r²SCAN gives orthorhombic AlY<sub>3</sub>S<sub>6</sub> (Cmc2<sub>1</sub>, orthorhombic) an ion-clamped dielectric constant of 5.68, an ionic part of the relative permittivity of 6.73, a real part of the refractive index of 2.38, a birefringence Δn of 0.044, a sub-bandgap reflectance of 0.167 and an electronic polarizability volume of 33.2 Å³ per formula unit.

r²SCAN gives BaSr3Sn2 (Pmc21) a ⟨ε<sub>∞</sub>⟩ of 13.92.